According to PBEsol, rhombohedral ZnSbP in R3m has a compression modulus of 74 GPa. At the PBEsol level, Mg4RuAg3 in P4/mmm shows a compression modulus of 83 GPa. At the PBEsol level, trigonal intermetallic RuSn₄ in P3₁21 shows a compression modulus of 86 GPa. According to HSE06, hexagonal intermetallic TaNi₇ in P6̄m2 has a compression modulus of 223 GPa. At the PBEsol level, orthorhombic Cd₈SeTe₇ in Pmm2 shows a compression modulus of 42 GPa. At the r2SCAN level, orthorhombic MnGeSb₂O₈ in Cmmm (remark: not the ground state) shows a compression modulus of 200 GPa. According to MACE-MPA-0 (machine-learned potential), trigonal barium manganese fluoride BaMn₂F₆ in P3̄1m has a compression modulus of 55 GPa. According to WC, SnPtO4 in P2/m has a compression modulus of 179 GPa. According to rVV10, monoclinic SnFBr in P2₁/m has a compression modulus of 21 GPa. At the PET-OMat-S (machine-learned potential) level, trigonal intermetallic Co₃Zn₂Ga in P3̄m1 shows a compression modulus of 165 GPa. At the PET-MAD-S 1.6 (machine-learned potential) level, cubic francium silver chloride Fr₂AgCl₆ in Fm3̄m shows a compression modulus of 26 GPa. At the PBEsol level, trigonal VNb₃C₂N₂ in P3m1 shows a compression modulus of 308 GPa.